Calculated properties

## alpha-GaN, Ga self-interstitial, charge +2, spin 1/2, about C3v symmetry, nucleus: Ga with 3 N at 1.94 to 1.95 Å and 6 Ga at 2.43 to 2.51 Å, part of the defect and with the most spin
r²SCAN on HSE06 geometries results
quadrupole coupling eQVzz/h of ⁶⁹Ga: -4.53 MHz
net spin on the atom (in its Voronoi cell): 0.329 electrons

## ZnGaInO₄ (No. 10), antisite Zn on the Ga sublattice neighboring antisite Zn on the Ga sublattice, Ga and Zn ordered in rows, charge +1, spin 3/2, about Cs symmetry, nucleus: Ga with 5 O at 1.84 to 2.15 Å, 3.97 Å from the atom with the most spin, mean of 2 alike
PBEsol on HSE06 geometries results
remark: a mean over unlike nuclei or directions; the sign means little, as η is near 1
quadrupole coupling eQVzz/h of ⁶⁹Ga: -13.0 MHz